With r2SCAN, we obtain for Mg4SiS6 (Cc, monoclinic) a slope of E_g versus pressure of 7.0 meV/GPa, a computed derivative of the band gap with respect to ln V of -0.29 eV, a computed logarithmic volume derivative of the minimum direct bandgap of -0.29 eV and a bulk modulus of 40.7 GPa.
Calculations on Hf2NbGa2 (P4/mbm) with r2SCAN yield a DOS at the Fermi level (SOC included) of 0.70 per eV per atom.